1. 3C-CSi (F-43m, no. 216), interstitial zinc atom, q = +2: HSE06 (partly with r²SCAN force constants) + T-matrix (remark: not checked against measurements; the defect's scattering is probably a little low; a charged defect's resonance can depend on the cell's size) lowest resonance frequency in phonon scattering from the phase shifts, including broad resonances 5.5 THz